Simulation summary

LaY2RhPd2Sn3 [Amm2]
functional: r²SCAN
average DOS within approximately ±0.2 eV of the Fermi level: 0.461 states/eV per atom

Ta5W4Ru, slab cut parallel to the (110) plane, roughly 9 Å in thickness, outermost Ru sites occupied by Cu
functional: HSEsol
average DOS within approximately ±0.2 eV of the Fermi level: 0.567 states/eV per atom

Zr3Fe [Cmcm], (100)-oriented surface, 8.1 Å thick
functional: r2SCAN+rVV10
average DOS within approximately ±0.2 eV of the Fermi level: 0.948 states/eV per atom
spin polarization around the Fermi energy: -8.27 %
maximum spin magnetic moment on a single atom: 2.636 μB

WRu3CoSi5 [P4mm], (110)-oriented surface, 8.2 Å thick
functional: HSE06
average DOS within approximately ±0.2 eV of the Fermi level: 0.334 states/eV per atom

CoAu8 [I4/mmm]
functional: r²SCAN
remark: not the ground state; doubtful: the run may have ended in a false, metastable or unconverged electronic or spin state
average DOS within approximately ±0.2 eV of the Fermi level: 0.493 states/eV per atom
spin polarization around the Fermi energy: -46.43 %
maximum spin magnetic moment on a single atom: 2.288 μB

LaZr2Ga2 [I4/mmm], (100) surface, 4.3 Å film
functional: r²SCAN
average DOS within approximately ±0.2 eV of the Fermi level: 1.615 states/eV per atom

VMo [P4/nmm]
functional: PBEsol
average DOS within approximately ±0.2 eV of the Fermi level: 0.713 states/eV per atom
Fermi velocity averaged over the Fermi surface: 5.833 10⁵ m/s
modulus of rigidity (Hill average): 88.18 GPa
Young's modulus (Voigt–Reuss–Hill average): 235.6 GPa
second-order elastic constant C11: 420.8 GPa
second-order elastic constant C12: 146.3 GPa

Pd5Au4Ag2 [P-1], (100)-oriented surface, 9.5 Å thick
functional: HSE06
average DOS within approximately ±0.2 eV of the Fermi level: 0.274 states/eV per atom

SrCa2Al [P4mm], (110) surface, 5.4 Å film
functional: r2SCAN+rVV10
remark: doubtful
average DOS within approximately ±0.2 eV of the Fermi level: 0.887 states/eV per atom

La2NiAgZn [P2_1/m]
functional: WC
average DOS within approximately ±0.2 eV of the Fermi level: 0.817 states/eV per atom

NbW [P4/nmm], (110)-oriented surface, 11.2 Å thick
functional: r²SCAN
average DOS within approximately ±0.2 eV of the Fermi level: 1.186 states/eV per atom

Ta2NbMo8 [C2/m], (100)-oriented surface, 7.8 Å thick
functional: PBEsol
average DOS within approximately ±0.2 eV of the Fermi level: 1.034 states/eV per atom

Sc2TaNbGe2, slab cut parallel to the (001) plane, ~15 Å thick
functional: r²SCAN
average DOS within approximately ±0.2 eV of the Fermi level: 0.817 states/eV per atom

IrCoGe4 [P4/mmm], (101)-oriented surface, 13.3 Å thick
functional: r2SCAN+rVV10
average DOS within approximately ±0.2 eV of the Fermi level: 0.430 states/eV per atom

SrCu3 [R-3m], (11-20)-oriented surface, 8.3 Å thick
functional: r²SCAN
average DOS within approximately ±0.2 eV of the Fermi level: 0.380 states/eV per atom

Ag7Cu3 [P4/mmm]
functional: r²SCAN
average DOS within approximately ±0.2 eV of the Fermi level: 0.279 states/eV per atom